DFT results

* hydroxyl-covered wurtzite-type ZnO(0001) bearing 5.6 bridge-bonded OH groups per square nanometer, Ga atom (in C2H7GaNO; bonded to O and N, and to 2 O of the surface) of the adsorbed product of the step O-Ga(NMe2)2* + H2O → O-Ga(NMe2)(OH)* + HNMe2 (earlier: Ga(NMe2)3 monomer binds at O-H and loses NMe2 as HNMe2), θ = 0.92 nm⁻²: PBEsol ΔSCF on r²SCAN+rVV10 geometries (remark: its lab check passed, but had no case like this; the slab has an unscreened polarization field; the slab's own field lowers the top's lines by roughly 0.2 eV against the substrate's; its calibration, in a metal, may not carry over; the product may have lower forms) Ga 2p3/2 core-level binding energy (CLBE, from the surface's pre-adsorption vacuum level, aligned to one measured peak) 1119.77 eV
* a-InGaZnO4 functionalized with OH at 6.9 groups/nm², surface Ga atom (bonded to 3 O, and to N of the adsorbate; 0.9 Å below the adsorbate-free surface's top heavy atom) beside the adsorbed product of the step O-H* + O-W(NtBu)2(NMe2)* → (O)2W(NtBu)2* + HNMe2 (earlier: W(NtBu)2(NMe2)2 binds at O-H and loses NMe2 as HNMe2), θ = 0.86 nm⁻²: r²SCAN ΔSCF on r²SCAN+rVV10 geometries (remark: its lab check passed, but had no case like this; one small patch, and a learned potential made the glass; the surface is metastable, as it has a lower form; its calibration, in a metal, may not carry over; the product may have lower forms) Ga 2p3/2 core-level binding energy (CLBE, from the surface's pre-adsorption vacuum level, aligned to one measured peak) 1122.18 eV
* clean GaN(10-10) surface, surface Ga atom (bonded to 3 N, and to Cl of the adsorbate; 0.2 Å below the adsorbate-free surface's top heavy atom) beside intact adsorbed Cl2, θ = 1.01 nm⁻²: r²SCAN ΔSCF on r²SCAN+rVV10 geometries (remark: its lab check passed, but had no case like this; its calibration, in a metal, may not carry over; at best metastable, as a reacted form is lower) Ga 2p3/2 core-level binding energy (CLBE, from the surface's pre-adsorption vacuum level, aligned to one measured peak) 1122.24 eV
* clean Co(0001) surface, Ga atom (bonded to 3 C, and to 3 Co of the surface) of intact adsorbed GaMe3, θ = 1.19 nm⁻²: RPBE ΔSCF on r²SCAN+rVV10 geometries (remark: its lab check passed, but had no case like this; its calibration, in a metal, may not carry over; at best metastable, as a reacted form is lower) Ga 2p3/2 core-level binding energy relative to EF (calibrated against one experimental peak) 1115.72 eV